crystal & symmetry & functional & atomic volume [Å³ per atom] \\
\hline
V₃O & P2₁/m & DFT-r2SCAN & 11 \\